{"compound": "SnAsSe3", "space_group": "R3m, #160", "system": "2D form, thickness of 2 layers", "method": "N12", "work function [eV]": 4.77}
{"compound": "Ti3TaIn2", "space_group": "P-3m1, #164", "system": "(10-10) facet, thickness t = 12.1 Å", "method": "HISS", "work function [eV]": 4.04}
{"compound": "BaZnAl3", "system": "slab model of the (100) surface, about 13 Å thick, with gallium in place of the outermost zinc", "method": "HSE", "work function [eV]": 3.48}
{"compound": "Sr2Mg6Zn3", "space_group": "P-62m, #189", "system": "(10-10) facet, thickness t = 14.7 Å", "method": "HSE12s", "work function [eV]": 3.20}
{"compound": "AuAg2", "space_group": "Immm, #71", "system": "(100) facet, thickness t = 5.7 Å", "method": "MS0", "remark": "doubtful", "work function [eV]": 4.34}
{"compound": "Be2SnSiP4", "space_group": "I-4, #82", "system": "(100) facet, thickness t = 7.8 Å", "method": "SCAN+rVV10", "work function [eV]": 5.09}
{"compound": "TaNb6", "space_group": "I4/mmm", "system": "(100) surface, 8.2 Å film", "method": "HSE", "work function [eV]": 3.50}
{"compound": "Ti3VAl2N2", "space_group": "P3m1, #156", "system": "(11-20) facet, thickness t = 4.4 Å", "method": "GGA-PBEsol", "work function [eV]": 3.74}
{"compound": "Fe6Co2N", "system": "slab model of the (101) surface, ≈8-Å-thick layer with the outermost Co substituted by Mn, indices in the ordered crystal's lattice basis", "method": "r²SCAN", "work function [eV]": 4.27}
{"compound": "Al2BP2As", "space_group": "I-4m2, #119", "system": "(100) facet, thickness t = 5.5 Å", "method": "GGA-PBEsol", "remark": "doubtful", "work function [eV]": 5.12}
{"compound": "IrCo", "space_group": "P-6m2", "system": "(11-20) surface, 6.6 Å film", "method": "GGA-PBEsol", "work function [eV]": 4.80}
{"compound": "Fe4Ni3", "space_group": "R3m", "system": "(11-20) surface, 4.9 Å film", "method": "r²SCAN", "work function [eV]": 4.15}
{"compound": "RhCu5", "space_group": "P4/mmm, #123", "system": "(101) facet, thickness t = 10.0 Å", "method": "BLYP", "work function [eV]": 4.23}
{"compound": "CaIrP", "space_group": "I41md", "system": "(110) surface, 11.7 Å film", "method": "r²SCAN", "work function [eV]": 3.68}
{"compound": "HfTi2O", "system": "(100) film, about 9 Å thick (on the ordered crystal's own axes), with Mo for the outermost Ti", "method": "HSE", "work function [eV]": 3.92}
{"compound": "ZrMo3C2N2", "space_group": "C2/m, #12", "system": "(010) facet, thickness t = 5.9 Å", "method": "r2SCAN+SOC", "work function [eV]": 3.53}
{"compound": "Pt3Au2", "system": "slab model of the (0001) surface, thickness ≈ 12 Å, indexed as {111} in the underlying cubic cell", "method": "PBEsol+SOC", "work function [eV]": 5.93}
{"compound": "Nb2CoAl3", "space_group": "P63/mmc, #194", "system": "(10-10) facet, thickness t = 13.3 Å", "method": "r²SCAN", "work function [eV]": 3.99}
{"compound": "NbMo4SSe9", "space_group": "Cm, #8", "system": "2D form, number of layers: 1", "method": "HSE06+D3(BJ)", "remark": "doubtful", "work function [eV]": 5.74}
{"compound": "MgHfZrZn", "space_group": "P4mm, #99", "system": "(110) facet, thickness t = 10.9 Å", "method": "HSE", "work function [eV]": 3.81}
{"compound": "Ag6InAl", "space_group": "R-3, #148", "system": "(11-20) facet, thickness t = 11.5 Å", "method": "r2SCAN+SOC", "work function [eV]": 4.11}
{"compound": "Ta2NbP", "system": "slab model of the (010) surface, ≈14-Å-thick layer with the outermost Nb substituted by Mo, indices in the ordered crystal's lattice basis", "method": "r²SCAN", "work function [eV]": 4.69}
{"compound": "TaNbVW", "system": "(110) film, about 11 Å thick", "method": "r²SCAN", "work function [eV]": 4.77}
{"compound": "SnAsTe3", "space_group": "R3m, #160", "system": "2D form, number of layers: 1", "method": "HSE", "work function [eV]": 5.04}
{"compound": "alpha-VIr", "space_group": "Cmmm", "system": "(100) surface, 5.8 Å film", "method": "HSE", "work function [eV]": 4.51}
{"compound": "La6CSb2", "system": "slab model of the (111) surface, approximately 12 Å thick, indexed in the unit cell of the ordered structure", "method": "HSE12s", "work function [eV]": 2.91}
{"compound": "NiCu2Sn4", "space_group": "C2/m, #12", "system": "(001) facet, thickness t = 15.4 Å", "method": "HSE12", "remark": "doubtful", "work function [eV]": 4.13}
{"compound": "Ca8PtIn2", "space_group": "C2/m, #12", "system": "(001) facet, thickness t = 6.7 Å", "method": "r²SCAN", "work function [eV]": 3.05}
{"compound": "TiNb4Ge3", "space_group": "I4/mcm, #140", "system": "(101) facet, thickness t = 11.2 Å", "method": "r²SCAN", "work function [eV]": 4.09}
{"compound": "ScTiCu4Al2", "space_group": "I41/amd, #141", "system": "(110) facet, thickness t = 4.3 Å", "method": "GGA-PBEsol", "work function [eV]": 4.08}
{"compound": "Ti5NbCo4", "space_group": "P4/mmm, #123", "system": "(110) facet, thickness t = 6.3 Å", "method": "GGA-PBEsol", "work function [eV]": 4.17}
{"compound": "GeSi6C", "space_group": "R3m, #160", "system": "(11-20) facet, thickness t = 9.2 Å", "method": "r2SCAN+SOC", "work function [eV]": 5.05}